With SevenNet-l3i5 (machine-learned potential), we obtain for trigonal Ga₃P₂As (P3m1) a mean atomic volume of 21.7 Å^3/atom. Calculations on Fe3NiN (Pm-3m) with PBEsol yield a mean atomic volume of 10.2 Å^3/atom. Calculations on tetragonal RuIrO₄ (P4̄2₁m) (-3% (110) biaxial strain) with MACE-MPA-0 (machine-learned potential) yield a mean atomic volume of 10.6 Å^3/atom. Calculations on NaCl-type PaN with PBEsol yield a mean atomic volume of 14.8 Å^3/atom.